Computed values

When OPb in Pnma, #62 is calculated with r2SCAN+rVV10, the in-plane electron mass is 0.27 m0, the electron effective mass for density of states calculations is 0.58 m0, the effective conduction band density of states (300 K) is 1.1e+19 per cm³, the energy difference between the first and second conduction bands is 0.82 eV, the hole effective mass is 1.8 m0 and the intralayer hole effective mass is 2.3 m0. We ran DFT (r2SCAN) on Hf3NiPd2Al3 in P-62m and found that its CIE L* is 79, its CIELAB red-green coordinate a* is 0.00, its colour coordinate b* is 3 and its C*ab is 3. We ran hybrid DFT (HSE06) on HO3PSn in Cc, #9 and found that its theoretical smallest valence-to-conduction band separation at the same k-point is 4.64 eV, its bandgap calculated with spin–orbit coupling (SOC) is 4.37 eV and its theoretical minimum direct band gap with spin-orbit coupling is 4.62 eV. When FeIr in C2/m, #12 is calculated with DFT (r2SCAN), the elastic constant C44 is 98.6 GPa, the elastic constant C55 is 131 GPa, the elastic constant C66 is 102 GPa, the elastic constant C15 is 29.0 GPa, the elastic constant C25 is -25.8 GPa and the elastic constant C35 is -22.1 GPa. We ran r2SCAN shifted to the HSE06 gap on BaO3S in Pm, #6 and found that its refractive index (589 nm, nearly ⊥ ab plane) is 1.73, its index of refraction at 589 nm along a principal axis tilted 4° from a is 1.76 and its b-axis refractive index at 589 nm is 1.78. When C13H13NO2 in Cc, #9 is calculated with r2SCAN+rVV10, the distance to the convex hull is 212 meV per atom, the atomization energy per atom is 4.99 eV atom⁻¹ and the calculated density is 1.48 g/cm^3. When Ag3Au3Mg2 in Immm, #71 is calculated with DFT (r2SCAN), the interband contribution to ε2 at 3 eV is 5.0 and the interband contribution to ε2 at 5 eV is 4.1. When Pt3P2S8 in P-3m1 is calculated with r2SCAN+rVV10 shifted to the HSE06 gap, the refractive index extrapolated to infinite wavelength is 2.50, the ε∞ is 6.27, the real part of the complex refractive index at 589 nm is 2.67, the zero-frequency electronic birefringence Δn(0) is 0.147, the optical birefringence at 589 nm is 0.146 and the Abbe coefficient is 11.